## antipolar orthorhombic (Pbca) HfO2 with Y on 6.25% of the cation sites and V on 6.25% of the cation sites, stress-free, one quasi-random Hf28Y2V2O64 cell
r2SCAN+rVV10 results
remark: not checked against measurements
computed energy gap (counting any defect levels): 2.0 eV

## zb-AlN:Be,Hf with Be on 8.33% and Hf on 8.33% of cation sites, fully relaxed, single Al₄₀Be₄Hf₄N₄₈ SQS
HSE06 on r2SCAN+rVV10 geometries results
remark: this method missed its lab check
computed energy gap (counting any defect levels): 3.7 eV

## Ag-doped polar orthorhombic Hf₀.₅Zr₀.₅O₂ (Pca2₁) with Ag on 6.25% of cation sites and charge-compensating vacancies on 4.69% of O sites, fully relaxed, single Hf₁₅Zr₁₅Ag₂O₆₁ SQS
HSE06 on r2SCAN+rVV10 geometries results
remark: not checked against measurements
computed energy gap (counting any defect levels): 4.0 eV

## Pca2₁ ZrO₂ with 6.25% Sn on the cation sites, (111)-oriented film at -2% epitaxial strain, biaxial, one Zr₃₀Sn₂O₆₄ special quasirandom structure, uniform switching through the t-phase
HSE06 on r2SCAN+rVV10 geometries results
computed energy gap (at the transition state): 5.5 eV

## B1 CaO with 4 substitutional Zn on the Ca sublattice per 16-formula-unit supercell, P1, one SQS, σij = 0
HSE06 on r2SCAN+rVV10 geometries results
remark: not checked against measurements; functionals give different space groups
computed energy gap: 4.7 eV

## Se-doped wurtzite Zn₀.₆₇Mg₀.₃₃O (2.08% anion substitution), fully relaxed, single Zn₃₂Mg₁₆O₄₇Se SQS
HSE06 on r2SCAN+rVV10 geometries results
remark: this method missed its lab check
computed energy gap (counting any defect levels): 2.9 eV

## a (111) superlattice of perovskite BaTiO3 and CaTiO3, 1 and 1 cation planes in turn, stress-free, space group R3
r2SCAN+rVV10 results
remark: not checked against measurements
computed energy gap: 3.0 eV

## polar Pca2₁ phase of ZrO₂ with 3.12 cat.% Ga and 3.12 cat.% V, fully relaxed, single Zr₃₀GaVO₆₄ SQS
LDA results
remark: not checked against measurements
computed energy gap (counting any defect levels): 1.7 eV

## Sr-doped polar orthorhombic Hf₀.₇₅Zr₀.₂₅O₂ (Pca2₁) with Sr on 3.12% of cation sites and charge-compensating vacancies on 1.56% of O sites, unstressed, one Hf₂₃Zr₈SrO₆₃ SQS, +P to −P along the lowest unconstrained path located, 32 f.u. switched
HSE06 on r2SCAN+rVV10 geometries results
computed energy gap (at the transition state): 5.3 eV

## wurtzite AlN with O on 6.25% of the anion sites and compensating vacancies on 2.08% of the cation sites, (0001) film at +1% biaxial strain, Al47N45O3 cell, uniform polarization reversal through the layered hexagonal structure
HSE06 on r2SCAN+rVV10 geometries results
computed energy gap (at the transition state): 5.0 eV

## wurtzite Zn0.67Mg0.33O with Al on 4.17% of the cation sites and compensating vacancies on 2.08% of the cation sites, stress-free, one quasi-random Zn29Mg16Al2O48 cell
HSE06 on r2SCAN+rVV10 geometries results
remark: this method missed its lab check
computed energy gap (counting any defect levels): 2.8 eV

## layered hexagonal (held flat) Al0.75Sc0.25N with C on 2.08% of the anion sites and O on 2.08% of the anion sites, fully relaxed, single Al₃₆Sc₁₂CN₄₆O SQS
HSE06 on r2SCAN+rVV10 geometries results
remark: this method missed its lab check
computed energy gap (counting any defect levels): 2.7 eV

## layered hexagonal (held flat) AlN with Mg on 25% of the cation sites and V on 12.5% of the cation sites, stress-free, one quasi-random Al30Mg12V6N48 cell
HSE06 on r2SCAN+rVV10 geometries results
remark: this method missed its lab check
computed energy gap (counting any defect levels): 1.2 eV

## AbC BaC-stacked HfSSe on HfSe₂, with HfSSe ordered Se-Hf-S from the bottom, site letters run upward, cations lowercase and anions uppercase, layers constrained to equal in-plane lattice constants
HSE06 on r2SCAN+rVV10 geometries results
remark: not checked against measurements
computed energy gap: 1.2 eV

## wurtzite Zn0.67Mg0.33O with Sc on 4.17% of the cation sites and compensating vacancies on 2.08% of the cation sites, stress-free, one quasi-random Zn29Mg16Sc2O48 cell
LDA results
remark: the same calculation in HSE06 missed its lab check
computed energy gap (counting any defect levels): 1.5 eV

## layered hexagonal (held flat) GaN with Ca on 4.17% of the cation sites and Sn on 4.17% of the cation sites, stress-free, one quasi-random Ga44Ca2Sn2N48 cell
HSE06 on r2SCAN+rVV10 geometries results
remark: this method missed its lab check
computed energy gap (counting any defect levels): 2.4 eV